formula  space group  system  method  remark  result
Cs2AuF  R-3m  -  WC  -  formation energy -1.37 eV/atom
PbCd2ZnSe4  Pm  +1.2% (001) biaxial strain  HSE06  -  calculated smallest direct gap 1.991 eV; energy relative to the unstrained cell 1.125 meV/atom; mean in-plane stress, positive in tension 0.515 GPa
Ba2ZnCd3Al2Si2  C2  -  r²SCAN+D3(BJ)  -  volume 23.4 Å³/atom
KBrF6  R-3m  -  HSE06+BSE  -  binding energy of the lowest direct exciton 2.789 eV; energy of the lowest bright exciton 2.491 eV
Be2Ta  P6/mmm  -  LDA  -  volume 11.0 Å³/atom
PdNiCl6  R-3  -  mBEEF  not the ground state  magnetic moment 0.25 μB/atom
CoPt2Pd2  I4mm  -  PBEsol  -  density of states within about 0.2 eV of the Fermi level 1.295 states/eV per atom; spin polarisation near the Fermi level -22.89 %; shear modulus (Hill average) 90.97 GPa; Young's modulus (Hill average) 242.2 GPa; elastic constant C11 419.6 GPa; elastic constant C12 120.8 GPa
WCu2Al  P4mm  -  PBEsol  without LO-TO splitting  highest zone-center phonon 332 cm-1